We ran GGA-PBEsol on the zirconium titanium vanadium nitride Zr$_2$Ti$_2$VN$_5$ in R$\bar{3}$m (+0.8% biaxial strain in the (0001) plane) and found that its lattice constant a is 3.086 angstrom, its length of lattice vector c is 37.16 angstrom, its density ρ is 6.486 g cm⁻³, its average nearest-neighbor distance is 2.155 angstrom, its shortest center-to-vertex distance in the V coordination polyhedron is 2.105 angstrom and its first-shell V bond distance (max.) is 2.105 angstrom.

We ran GGA-PBE on the potassium arsenide K$_4$As$_3$ in Cmcm and found that its lattice constant a is 5.123 angstrom, its lattice constant b is 11.78 angstrom, its length of lattice vector c is 15.81 angstrom, its density ρ is 2.654 g cm⁻³ and its average nearest-neighbor distance is 3.013 angstrom.

We ran GGA-PBEsol on the rubidium lithium tantalum oxide RbLiTa$_2$O$_6$ in Pmm2 and found that its lattice constant a is 3.991 angstrom, its lattice constant b is 7.964 angstrom, its length of lattice vector c is 4.016 angstrom, its density ρ is 7.161 g cm⁻³, its average nearest-neighbor distance is 2.032 angstrom and its shortest center-to-vertex distance in the Li coordination polyhedron is 2.002 angstrom.

When InBN2 in R3m (at 8 GPa) is calculated with GGA-PBE, the lattice constant a is 3.030 angstrom, the length of lattice vector c is 15.52 angstrom, the density ρ is 6.206 g cm⁻³, the average nearest-neighbor distance is 1.694 angstrom, the shortest center-to-vertex distance in the In coordination polyhedron is 2.064 angstrom and the first-shell In bond distance (max.) is 2.113 angstrom.

As measured, unstrained IrMnSb (C1_b half-Heusler, F-43m) has a = 6.164 Å (298 K). When half-Heusler IrMnSb (+0.75% biaxial strain in the (111) plane) is calculated with GGA-PBEsol, the lattice constant a is 6.045 angstrom, the density ρ is 11.10 g cm⁻³, the average nearest-neighbor distance is 2.603 angstrom, the shortest center-to-vertex distance in the Mn coordination polyhedron is 2.598 angstrom, the first-shell Mn bond distance (max.) is 2.624 angstrom and the ε$_{zz}$ (z normal to the (111) plane) is -0.790 %.

When the copper chromium oxide Cu$_8$CrO$_6$ in P6$_3$cm is calculated with PBE+U, the lattice constant a is 6.161 angstrom and the length of lattice vector c is 11.64 angstrom.

We ran GGA-PBE on GeSi$_2$O$_6$ in C2 (-2% biaxial strain in the (001) plane) and found that its lattice constant a is 8.631 angstrom, its lattice constant b is 4.905 angstrom, its length of lattice vector c is 5.617 angstrom, its density ρ is 3.139 g cm⁻³, its average nearest-neighbor distance is 1.644 angstrom and its shortest center-to-vertex distance in the Ge coordination polyhedron is 1.751 angstrom.

When Ti6Co7Ga16 in Fm-3m is calculated with GGA-PBE, the lattice constant a is 11.82 angstrom.

When the cesium zinc sulfide Cs$_2$ZnS$_2$ in Ibam is calculated with DFT-LDA, the lattice constant a is 6.993 angstrom, the lattice constant b is 13.52 angstrom, the length of lattice vector c is 6.221 angstrom, the density ρ is 4.465 g cm⁻³, the average nearest-neighbor distance is 2.761 angstrom and the shortest center-to-vertex distance in the Cs coordination polyhedron is 3.387 angstrom.

We ran r2SCAN meta-GGA on ordered GeSe$_{0.8}$Te$_{0.2}$ in C2/m (at 1.5 GPa) and found that its lattice constant a is 13.23 angstrom, its lattice constant b is 3.996 angstrom, its length of lattice vector c is 9.783 angstrom, its density ρ is 5.948 g cm⁻³, its average nearest-neighbor distance is 2.759 angstrom and its volume change is -2.579 %.

When ordered Ge$_{0.25}$Si$_{0.75}$O$_2$ in C2 is calculated with GGA-PBEsol, the lattice constant a is 7.115 angstrom, the lattice constant b is 7.110 angstrom, the length of lattice vector c is 7.010 angstrom, the density ρ is 2.668 g cm⁻³, the average nearest-neighbor distance is 1.633 angstrom and the conventional unit-cell parameter β is 90.26 °.

In the lab, unstrained CdTe (phase not stated) shows a density of 5.87 g/cm³ (4 K). We ran GGA-PBE on cinnabar-type CdTe (+1.5% biaxial strain in the (0001) plane) and found that its lattice constant a is 4.668 angstrom, its length of lattice vector c is 10.30 angstrom, its density ρ is 6.153 g cm⁻³, its average nearest-neighbor distance is 2.894 angstrom, its shortest center-to-vertex distance in the Te coordination polyhedron is 2.894 angstrom and its first-shell Te bond distance (max.) is 2.900 angstrom.